1. Ni6PtGe4 in P3m1, +3% shear strain between [11-20] and [0001]: r2SCAN meta-GGA DOS near E_F (about ±0.4 eV) 0.558 states/eV per atom, strain energy 1.187 meV/atom, τ_shear 1.004 GPa